A Co atom (bonded to N and 3 C) of intact adsorbed Co(CO)3(NO) on bare Rh(111) (coverage 1.01 per nm²) was studied in r²SCAN+rVV10 (remark: at best metastable, as a reacted form is lower), where its bond length Co-N equals 1.62 Å, its bond length Co-C equals 2.03 Å and its height above the adsorbate-free surface's top heavy atom equals 2.2 Å.